Simulation summary

WVPd4 [P4/mmm] | GGA-PBEsol | ab-plane ρ × λ: 5.991 10⁻¹⁶ Ω m² | c-axis resistivity–mean free path product: 12.71 10⁻¹⁶ Ω m² | Poisson's ratio (Voigt–Reuss–Hill average): 0.316 | longitudinal sound velocity v_l (polycrystalline): 5.254 km s⁻¹ | transverse wave speed c_T in a polycrystalline solid: 2.726 km s⁻¹ | Debye temperature Θ_D from the average sound velocity: 373.8 K